DFT results

La<sub>2</sub>Rh<sub>6</sub>BC (space group #225)
functional: DFT-HSE06
E<sub>form</sub>: -0.8 eV atom⁻¹

KScSe2 (space group R-3m)
functional: r2SCAN+D3(BJ)-ATM
E<sub>form</sub>: -1.9 eV atom⁻¹

YCo<sub>2</sub>Ge<sub>2</sub> (space group #139), -3% biaxial strain in the (001) plane
functional: DFT-r2SCAN
lowest ω<sub>opt</sub>(Γ) (< 0 if imaginary): 151.3 cm^-1

Na<sub>3</sub>TeF (space group #221)
functional: GW (G₀W₀@LDA)
calculated energy gap: 3.8 eV